Simulation summary

formula & space group & system & method & remark & work function [eV] \\
\hline
Bi1 Na6 Sb1(11-20) slab & #187 & slab thickness = 8.1 Å & PBE+D3 & - & 3.06 \\
TaTe4 & P4/mcc & (100) surface, 13.3 Å film & DFT-r2SCAN & - & 4.88 \\
Ti2ZrCN2 & P3m1 & (11-20) surface, 6.2 Å film & DFT-r2SCAN & - & 3.22 \\
P1 Sb1 & #39 & nanosheet, 4-layer-thick film & PBE+D3(BJ) & doubtful & 3.72 \\